When Sc4 Y1 Zr1 (#38) is calculated with r²SCAN (remark: the magnetic order is undecided), the net spin moment is 0.00 Bohr magnetons per atom.
We ran r2SCANh on Ag8 Ca1 Ga8 S32 Zn15 (#82) and found that its net spin moment is 0.00 Bohr magnetons per atom.
When Cd1 Nb36 O96 Sr5 (#5) is calculated with r²SCAN, the net spin moment is 0.00 Bohr magnetons per atom.
We ran r2SCAN+rVV10 on ordered TbTe0.25Se0.75 (#194) (remark: 4f moments left out) and found that its net spin moment is 0.00 Bohr magnetons per atom.
When Ag1 Cu5 S42 Si6 Y18 (#146) is calculated with r2SCANh, the net spin moment is 0.00 Bohr magnetons per atom.
We ran r²SCAN on C16 Nb7 Sr1 Zr8 (#2) and found that its net spin moment is 0.00 Bohr magnetons per atom.
When TlBO3 (R-3c) is calculated with r²SCAN, the net spin moment is 0.00 Bohr magnetons per atom.
We ran r²SCAN on Cu1 N2 Zr4 (#63) and found that its net spin moment is 0.00 Bohr magnetons per atom.
We ran r²SCAN on Pd6 Y1 Zr1 (#123) and found that its net spin moment is 0.00 Bohr magnetons per atom.
When Ir1 Si1 Y1 (#62) is calculated with r²SCAN, the net spin moment is 0.00 Bohr magnetons per atom.
We ran r2SCAN+rVV10 on BaGa2I6 (P42/m) and found that its net spin moment is 0.00 Bohr magnetons per atom.
We ran r²SCAN on HgCdO2 (I-42d) and found that its net spin moment is 0.00 Bohr magnetons per atom.
When Au2 Cd3 K1 (#191) is calculated with r²SCAN, the net spin moment is 0.00 Bohr magnetons per atom.
When Co5 Fe1 Ge3 (#193) is calculated with r²SCAN, the net spin moment is 0.50 Bohr magnetons per atom.
We ran r²SCAN on silver tellurate (#15) and found that its net spin moment is 0.00 Bohr magnetons per atom.
When In31 N32 V1 (#221) is calculated with r²SCAN (remark: the magnetic order is undecided), the net spin moment is 0.03 Bohr magnetons per atom.
When Ga1 Mg3 Rh3 (#107) is calculated with r²SCAN, the net spin moment is 0.00 Bohr magnetons per atom.
We ran r²SCAN on Ga1 Sc6 Si2 (#189) and found that its net spin moment is 0.56 Bohr magnetons per atom.
We ran r2SCAN+rVV10 on ZnGaPbBi3 (Imm2) and found that its net spin moment is 0.00 Bohr magnetons per atom.
We ran r2SCAN+U on Bi2CuFeO6 (P21/c) and found that its net spin moment is 0.30 Bohr magnetons per atom.
We ran r2SCAN+U on Ba8BiCr7F40 (P1) (remark: the magnetic order is undecided) and found that its net spin moment is 0.05 Bohr magnetons per atom.
When Ca3Au (Pnma) is calculated with r²SCAN, the net spin moment is 0.00 Bohr magnetons per atom.
When CaNbO4 (P-1) is calculated with r²SCAN, the net spin moment is 0.00 Bohr magnetons per atom.
When Na2Pb3Br8 (R-3m) is calculated with r2SCAN+rVV10, the net spin moment is 0.00 Bohr magnetons per atom.
We ran r²SCAN on Cd3 O6 U1 (#14) and found that its net spin moment is 0.00 Bohr magnetons per atom.
When Cu8 Ge1 S12 Sn3 (#1) is calculated with HSE, the net spin moment is 0.00 Bohr magnetons per atom.
We ran r2SCAN+rVV10 on Ag2 Si1 Te3 (#9) and found that its net spin moment is 0.00 Bohr magnetons per atom.
When Al31 As1 Ge16 Te16 (#3) is calculated with r²SCAN, the net spin moment is 0.00 Bohr magnetons per atom.
We ran r2SCAN+U on ferberite (FeWO4) (P2/c) and found that its net spin moment is 0.00 Bohr magnetons per atom.
When Ba1 In1 Sb1 (#156) is calculated with r2SCAN+rVV10, the net spin moment is 0.00 Bohr magnetons per atom.
When Cu3 Ti1 Zn1 (#63) is calculated with r²SCAN, the net spin moment is 0.00 Bohr magnetons per atom.
We ran r²SCAN on kotoite-type magnesium orthoborate and found that its net spin moment is 0.00 Bohr magnetons per atom.